When orthorhombic perovskite potassium metaniobate (-1.5% isotropic strain within the (100) plane) is calculated with GGA-PBEsol, the ΔE vs. the undeformed cell is 5.669 meV per atom and the average in-plane stress (tensile positive) is -4.454 GPa. We ran GGA-PBEsol on ordered Sc0.75In0.25N (R-3m) (-1.5% uniaxial strain parallel to [0001]) and found that its ΔE vs. the undeformed cell is 2.989 meV per atom and its uniaxial stress (tension positive) is -5.326 GPa. We ran MACE-MPA-0 (machine-learned potential) on TaNb5N6 (Pmm2) (-1% uniaxial strain along [100]) and found that its ΔE vs. the undeformed cell is 1.771 meV per atom and its uniaxial stress (tension positive) is -5.190 GPa. We ran GGA-PBEsol on monoclinic aluminum orthoniobate (C2/m) (-2.4% uniaxial strain parallel to [100]) and found that its ΔE vs. the undeformed cell is 5.085 meV per atom and its uniaxial stress (tension positive) is -5.582 GPa. We ran GGA-PBEsol on In2Au2O3S3 (C2) (+1% isotropic strain within the (100) plane) and found that its ΔE vs. the undeformed cell is 0.681 meV per atom and its average in-plane stress (tensile positive) is 0.743 GPa. When Y2OTe2 (P-6m2) (-2% uniaxial strain along [0001]) is calculated with GGA-PBE, the ΔE vs. the undeformed cell is 5.748 meV per atom and the uniaxial stress (tension positive) is -3.389 GPa. We ran MACE-MPA-0 (machine-learned potential) on manganous sulfide (R-3m) (+1.6% uniaxial strain parallel to [0001]) and found that its ΔE vs. the undeformed cell is 0.965 meV per atom and its uniaxial stress (tension positive) is 1.140 GPa. When MgLaTl (P-62m) (-1.6% uniaxial strain parallel to [11-20]) is calculated with PET-OMAD-S (machine-learned potential), the ΔE vs. the undeformed cell is 1.238 meV per atom and the uniaxial stress (tension positive) is -0.932 GPa. When ordered Ge0.5Si0.5S2 (I-4) (+1.2% uniaxial strain parallel to [110]) is calculated with GGA-PBE, the ΔE vs. the undeformed cell is 0.263 meV per atom and the uniaxial stress (tension positive) is 0.291 GPa. When Ge2Sb2Se2Te3 (Cm) (+4.5% isotropic strain within the (001) plane) is calculated with GGA-PBE, the ΔE vs. the undeformed cell is 25.00 meV per atom and the average in-plane stress (tensile positive) is 2.562 GPa. We ran PET-OMat-S+D3(BJ) (machine-learned potential) on Sr2BiAsO6 (I4/m) (-3% biaxial strain in the (001) plane) and found that its ΔE vs. the undeformed cell is 19.51 meV per atom and its average in-plane stress (tensile positive) is -7.849 GPa. We ran PET-MAD-S 1.6 (machine-learned potential) on ZrWGe4 (P2) (+1% biaxial strain in the (001) plane) and found that its ΔE vs. the undeformed cell is 3.141 meV per atom and its average in-plane stress (tensile positive) is 3.000 GPa. When hexagonal boron nitride (-4.5% equibiaxial strain in (0001), other strain components zero) is calculated with PBE+rVV10L, the ΔE vs. the undeformed cell is 138.5 meV per atom and the average in-plane stress (tensile positive) is -57.93 GPa. When CdAl2HfO6 (P-3m1) (+3% equibiaxial strain in (0001), other strain components zero) is calculated with GGA-PBE, the ΔE vs. the undeformed cell is 19.74 meV per atom and the average in-plane stress (tensile positive) is 8.834 GPa. When Cd2HgZnS4 (P3m1) (-1% uniaxial strain along [11-20]) is calculated with SevenNet-l3i5 (machine-learned potential), the ΔE vs. the undeformed cell is 0.333 meV per atom and the uniaxial stress (tension positive) is -0.427 GPa. We ran GGA-PBE on CuAu-ordered Ga0.5Al0.5N (P-4m2) (+3% uniaxial strain parallel to [001]) and found that its ΔE vs. the undeformed cell is 5.453 meV per atom and its uniaxial stress (tension positive) is 5.483 GPa.